1. h-BN (P63/mmc), interstitial H, net spin 1 μB at charge 0 and 0 μB at charge -1: r2SCAN + one-dimensional multiphonon theory with HSE06 coupling (remark: one charge is never the lowest (negative U); other routes probably dominate; such values missed their lab check badly, and real capture can be far faster) direct multiphonon capture cross-section at 300 K (hole capture at charge -1) 8.6e-18 cm²
2. rutile TiO2 (P42/mnm), Os on Ti's site, net spin 2 μB at charge +2 and 3 μB at charge +1: HISS + one-dimensional multiphonon theory with HSE06 coupling (remark: the carrier changes its orbital on the way; depends on the cell's size; other routes probably dominate; depends on where the coupling is taken; such values missed their lab check badly, and real capture can be far faster) direct multiphonon capture cross-section at 300 K (electron capture at charge +2) 4e-24 cm²
3. wurtzite zinc monoxide, As on the O site, total spin moment of 1 μB in the +4 charge state and 0 μB in the +3 charge state: HISS + one-dimensional multiphonon theory with HSE06 coupling (remark: it has rearranged away from the named sites; one charge is never the lowest (negative U); the same atoms are lower as another defect; an unsure charge correction; the repulsion is overstated; such values missed their lab check badly, and real capture can be far faster) direct multiphonon capture cross-section at 300 K (hole capture at charge +3) 8.6e-23 cm²
4. HfSiO4 (I41/amd), Fe on Hf's site, net spin 7 μB at charge +1 and 6 μB at charge 0, in a metastable form at charge +1: HSE06 + one-dimensional multiphonon theory (remark: the spin is unsure; from an extrapolated curve; such values missed their lab check badly, and real capture can be far faster) direct multiphonon capture cross-section at 300 K (hole capture at charge 0) 6.8e-16 cm², direct multiphonon capture cross-section at 150 K (hole capture at charge 0) 9.3e-17 cm², direct multiphonon capture cross-section at 450 K (hole capture at charge 0) 1.8e-15 cm², direct multiphonon capture coefficient at 300 K (hole capture at charge 0) 4.2e-09 cm³/s, activation energy of the capture cross-section near 300 K (hole capture at charge 0) 0.07 eV
5. cubic diindium trioxide, Tc on the In site, 6-fold O-coordinated In site, mean distance 2.18 Å, total magnetic moment 2 μB for q = +2 and 3 μB for q = +1, metastable configuration for q = +2: DD-r2SCAN + one-dimensional multiphonon theory with HSE06 coupling (remark: other routes probably dominate; depends on where the coupling is taken; such values missed their lab check badly, and real capture can be far faster) direct multiphonon capture cross-section at 300 K (electron capture at charge +2) 1.8e-20 cm²
6. HfZrO4 (Pc), W on Hf's site next to interstitial H, net spin 1 μB at charge +2 and 2 μB at charge +1, in a metastable form at charge +2: DD-r2SCAN + one-dimensional multiphonon theory with HSE06 coupling (remark: the pair isn't bound at some charges; other routes probably dominate; such values missed their lab check badly, and real capture can be far faster) direct multiphonon capture cross-section at 300 K (electron capture at charge +2) 1.1e-24 cm²
7. monoclinic hafnium(IV) oxide, defect pair of Ba on the Hf site and F on the O site, O site, CN = 3 (Hf), d$_{avg}$ = 2.08 Å, M = 1 μB (q = -2), 0 μB (q = -3): DD-r2SCAN + one-dimensional multiphonon theory with HSE06 coupling (remark: it has rearranged away from the named sites; one charge is never the lowest (negative U); such values missed their lab check badly, and real capture can be far faster) direct multiphonon capture cross-section at 300 K (electron capture at charge -2) 1.2e-18 cm²
8. cubic yttrium sesquioxide, Sn on the Y site, Y site, CN = 6 (O), d$_{avg}$ = 2.28 Å, M = 1 μB (q = -2), 0 μB (q = -3): DD-r2SCAN + one-dimensional multiphonon theory with HSE06 coupling (remark: one charge is never the lowest (negative U); depends on where the coupling is taken; such values missed their lab check badly, and real capture can be far faster) direct multiphonon capture cross-section at 300 K (electron capture at charge -2) 3.2e-21 cm²
9. wurtzite GaN (P63mc), interstitial Ta, net spin 1 μB at charge +4 and 0 μB at charge +3, in a metastable form at charge +3: r2SCAN + one-dimensional multiphonon theory with HSE06 coupling (remark: the same atoms are lower as another defect; other routes probably dominate; such values missed their lab check badly, and real capture can be far faster) direct multiphonon capture cross-section at 300 K (electron capture at charge +4) 3.6e-16 cm²
10. zinc-blende gallium monoarsenide, Rh on the Ga site, total spin moment of 2 μB in the 0 charge state and 3 μB in the -1 charge state: r2SCAN + one-dimensional multiphonon theory with HSE06 coupling (remark: the spin is unsure; the carrier changes its orbital on the way; other routes probably dominate; such values missed their lab check badly, and real capture can be far faster) direct multiphonon capture cross-section at 300 K (electron capture at charge 0) 4.9e-18 cm²
11. monoclinic ZrO2 (P21/c), Ni on Zr's site, net spin 1 μB at charge -1 and 2 μB at charge -2: HISS + one-dimensional multiphonon theory with HSE06 coupling (remark: the host also self-traps holes; near or past the s-wave limit, so it only shows fast capture; depends on where the coupling is taken; such values missed their lab check badly, and real capture can be far faster) direct multiphonon capture cross-section at 300 K (hole capture at charge -2) 1.3e-14 cm²
12. rutile tin(IV) oxide (P4$_2$/mnm, #136), Mn on the Sn site, total spin moment of 3 μB in the 0 charge state and 4 μB in the -1 charge state: HISS + one-dimensional multiphonon theory with HSE06 coupling (remark: the carrier changes its orbital on the way; from an extrapolated curve; such values missed their lab check badly, and real capture can be far faster) direct multiphonon capture cross-section at 300 K (electron capture at charge 0) 2.9e-15 cm²
13. 4H-carborundum, Ru interstitial, total spin moment of 0 μB in the 0 charge state and 1 μB in the -1 charge state: HISS + one-dimensional multiphonon theory with HSE06 coupling (remark: one charge is never the lowest (negative U); such values missed their lab check badly, and real capture can be far faster) direct multiphonon capture cross-section at 300 K (electron capture at charge 0) 9.9e-16 cm²
14. A-lanthanum sesquioxide, O interstitial, total spin moment of 1 μB in the +1 charge state and 0 μB in the 0 charge state: r2SCAN + one-dimensional multiphonon theory with HSE06 coupling (remark: one charge is never the lowest (negative U); one charge would lose its carrier to a band; the host also self-traps holes; from an extrapolated curve; other routes probably dominate; such values missed their lab check badly, and real capture can be far faster) direct multiphonon capture cross-section at 300 K (hole capture at charge 0) 7.1e-21 cm²
15. indium gallium zinc oxide (InGaZnO$_4$) (P2/m, #10), defect pair of Mg on the Zn site and a Zn vacancy defect, ordered-cation model, N↑ − N↓ equivalent to 1 μB at q = +1 and 0 μB at q = 0: HISS + one-dimensional multiphonon theory with HSE06 coupling (remark: one charge is never the lowest (negative U); from an extrapolated curve; near or past the s-wave limit, so it only shows fast capture; such values missed their lab check badly, and real capture can be far faster) direct multiphonon capture cross-section at 300 K (hole capture at charge 0) 2.4e-14 cm²
16. diamond cubic elemental silicon (Fd$\bar{3}$m, #227), defect pair of Au at a substitutional site and a vanadium interstitial, total spin moment of 2 μB in the 0 charge state and 3 μB in the -1 charge state: DD-r2SCAN + one-dimensional multiphonon theory with HSE06 coupling (remark: from an extrapolated curve; other routes probably dominate; such values missed their lab check badly, and real capture can be far faster) direct multiphonon capture cross-section at 300 K (electron capture at charge 0) 6.3e-19 cm²